r²SCAN predicts that interstitially incorporated Co in amorphous Ge<sub>2</sub>As<sub>3</sub>Se<sub>5</sub> (averaged over the lowest-energy site in each cell) (remark: not checked against measurements; a learned potential made the glass; the guest binds to a flaw of the glass in some cells; charge or spin leaves the guest in some cells; inside a band) has a transition level above valence band (+3/+2) of -0.52 eV.
HSE06-D3(BJ)//r2SCAN+rVV10 predicts that the reaction O-H* + InMe2(OiPr) → O-InMe(OiPr)* + CH4 (first ligand exchange) on hydroxylated In<sub>2</sub>O<sub>3</sub> (bixbyite) (111), 3.4 bridging OH/nm^2 (slab model with a 1.78 nm² lateral cell) (remark: not checked against measurements) has an adsorption energy before reaction (negative if bound) of -2.81 eV, a reaction energy (from the separated reactants to the separated products) of -2.38 eV, a reaction energy (from the separated reactants to the adsorbed products, before desorption) of -2.61 eV and a desorption energy of the gaseous product of 0.23 eV.
ωB97M-V/C-PCM//B3LYP-D4 predicts that rupture of the Si–O bond of Si(OSiH<sub>3</sub>)<sub>3</sub>-OH (a molecular model of SiO<sub>2</sub>) on water attack assisted by 1,2-diaminoethane in aqueous medium (3 extra explicit H2O, [etchant] = 1 M, associative alternative to the lowest pathway found) (remark: this method missed its lab check) has a Gibbs energy barrier at 25 °C (largest rise from the reactants or any minimum reached first) of 51.5 kJ/mol.
HSE06 predicts that a zirconium atom occupying a hafnium lattice site paired with a carbon atom occupying an oxygen lattice site in monoclinic hafnia [P2<sub>1</sub>/c, #14] (charge +1, spin 1/2, on the O site with 3 Hf at a mean 2.08 Å, about C1 symmetry, nucleus: C with 1 O at 1.45 Å, 1 Zr at 2.14 Å and 1 Hf at 2.21 Å, part of the defect and with the most spin) has a principal ¹³C hyperfine value (smallest in size) of 25.4 MHz, a principal ¹³C hyperfine value (middle in size) of 33.2 MHz, a principal ¹³C hyperfine value (largest in size) of 220 MHz and a core-polarization part of the isotropic ¹³C hyperfine coupling of -72.2 MHz.
HSE06 on r2SCAN+rVV10 geometries gives a free-standing Hf<sub>0.5</sub>Zr<sub>0.5</sub>O<sub>2</sub> slab (parent phase: tetragonal P42/nmc, orientation: (110), cation layers: 6) (orientation referred to a 3.6 × 3.6 × 5.2 Å cell, alternate Hf and Zr planes, 1 replacements of 3 O by 2 N on each surface per 26 Å² cell) (remark: not checked against measurements; it may have no barrier to the lower form; only metastable; the k-mesh can miss a band edge) an ionisation energy (face with the lower vacuum level) of 5.76 eV, an electron affinity (face with the higher vacuum level) of 4.14 eV, an electron affinity (face with the lower vacuum level) of 2.40 eV and a calculated band gap (counting any surface states) of 3.4 eV.
rev-vdW-DF2 gives the band of the Mo-N stretch of N bonded to Mo and Si (mixed with the twist of NH2 bonded to two Si; Si-N stretch of N bonded to Mo and Si; one mode per cell) at the reacting site after the step N-MoF5* + N2H4 → N-MoF4(NHNH2)* + HF (earlier: MoF6 binds at N-H and loses F as HF; one surface proton had also moved) on (0001) face of beta-Si<sub>3</sub>N<sub>4</sub> carrying 6.0 NH<sub>2</sub> sites and 6.0 NH sites per nm² (computational cell 1.5 nm² in area) (remark: such values missed their lab check in r2SCAN+rVV10; the product may have lower forms) a harmonic wavenumber of 1065 cm-1.
harmonic transition-state theory on rev-vdW-DF2 predicts that RhH(CO)* dissociation into RhH* and CO* on Rh(111) (remark: this method missed its lab check on barriers; a ligand is bound by another atom than usual) has a log10 of the forward rate constant in s⁻¹ (200 °C) of 10.5, a log10 of the forward rate constant in s⁻¹ (300 °C) of 11.0 and a log10 of the forward rate constant in s⁻¹ (400 °C) of 11.3.
HSE06+rVV10 on r2SCAN+rVV10 geometries predicts that one Pb atom on substrate-free monolayer 1H-WSe<sub>2</sub> with a W-centred vacancy complex that includes all six Se neighbours, three from each face (adsorption geometry, 74-atom sheet under periodic boundary conditions) has a highest filled level relative to the vacuum (on the atom's side) of -5.54 eV and a lowest empty level relative to the vacuum (on the atom's side) of -4.88 eV.
DD-PBE0 on HSE06 geometries gives an yttrium atom occupying a hafnium lattice site paired with a boron atom occupying a silicon lattice site in hafnon (hafnium silicate) (charge -1, spin 1/2, about Cs symmetry, nucleus: B with 4 O at 1.46 to 1.49 Å, part of the defect, 1.48 Å from the atom with the most spin) an isotropic ¹¹B hyperfine coupling a of -21.4 MHz, an axial ¹¹B hyperfine coupling b (A∥ = a + 2b) of -2.94 MHz, a quadrupole coupling eQVzz/h of ¹¹B of 0.79 MHz and a net spin on the atom (in its Voronoi cell) of -0.014 electrons.
HSE06 gives a silicon atom occupying a phosphorus lattice site in GaP (gallium phosphide) (charge 0, spin 1/2, about Cs symmetry, nucleus: Ga with 3 P at 2.35 to 2.39 Å and 1 Si at 2.37 Å, 2.37 Å from the atom with the most spin, mean of 2 alike) (remark: probably depends on the cell's size; sensitive to the k-mesh; the isotropic part lacks core polarization) a principal ⁶⁹Ga hyperfine value (smallest in size) of -6.25 MHz, a principal ⁶⁹Ga hyperfine value (middle in size) of -26.0 MHz and a principal ⁶⁹Ga hyperfine value (largest in size) of -27.8 MHz.
ωB97M-V/SMD//B3LYP-D4 gives H<sub>3</sub>PO<sub>4</sub>-mediated Si–O bond scission in the SiO<sub>2</sub> model cluster SiF<sub>3</sub>-OSi(OH)<sub>3</sub> in water (etchant at 1 mol/L, no additional explicit waters, associative path) (remark: this method missed its lab check) an electronic energy of the product complex relative to the separated reactants of -21.3 kJ/mol.
PBEsol predicts that wurtzite AlN:Mg,Zr (25 cation% Mg, 25 cation% Zr, substituted only in every second basal plane) (no applied stress or strain, modeled with an Al<sub>24</sub>Mg<sub>12</sub>Zr<sub>12</sub>N<sub>48</sub> cell) (remark: not checked against measurements) has a lattice constant a of 3.307 Å and a lattice constant c of 5.149 Å.
r²SCAN gives an O atom (bonded to 1 In and 2 Ga; to 2 In and 1 Ga without the defect; 1.44 Å from the defect) at an O vacancy (charge +2; the missing O was bonded to 1 In and 2 Ga; nearest metals Ga at 1.9 Å, Ga at 2.1 Å, In at 2.4 Å, In at 3.4 Å and In at 3.6 Å) in amorphous In-Ga-O with In:Ga = 1:1 (remark: such values missed their lab check; a learned potential made the glass) a quadrupole coupling C_Q of ¹⁷O of 5.35 MHz and a field-gradient asymmetry η of 0.26.
PBE0-D3(BJ)//ωB97X-D3(BJ) predicts that the gas-phase ligand exchange SiH2Br2 + BH3 → SiH3Br + BH2Br (remark: not checked against measurements) has an activation enthalpy at 298 K (from separated reactants, singlet path) of 17.8 kJ/mol.
ωB97M-V/SMD//B3LYP-D4 predicts that the third transition state in the aqueous cleavage of the Si-C bond of Si(OH)2F-CH3 (a cluster model of a low-k organosilicate) by NH2O⁻ (3 further explicit waters, etchant at 1 mol/L, associative path; at this point: Si-C breaks and H transfer) has a Si-C Wiberg bond order (bond to the leaving group) of 0.34, an intrinsic atomic orbital charge on the central Si of 1.80 e and an intrinsic atomic orbital charge on the leaving C of -0.93 e.
BEEF-vdW on rescaled rev-vdW-DF2 geometries gives Ir_Si in the topmost plane of tetragonal MoSi<sub>2</sub>(112) (Si termination) (relaxed Ir position: off-site) (remark: the same calculation in rev-vdW-DF2 missed its lab check on pure metals; a whole plane shifted sideways, so it may depend on the slab's size) a substitution energy (Ir taken from solid Ir, Si returned to solid Si) of 1.03 eV and a segregation energy (from the like site 4.4 Å deep, negative if this site is favored) of -1.60 eV.